HSE06 on r2SCAN geometries run on low-density amorphous structure of InGaZnO₄ at 5.53 grams per cubic centimetre, Zn atom (bonded to 4 O; 2.72 Å from the defect) at interstitial H (charge -1; as H on metal; nearest metals Zn at 1.8 Å, In at 1.9 Å, Ga at 2.6 Å, Zn at 2.7 Å and Ga at 3.4 Å) (remark: such values missed their lab check; a learned potential made the glass; usually not the lowest form at this charge) finished: C_Q(⁶⁷Zn) = -12.7 MHz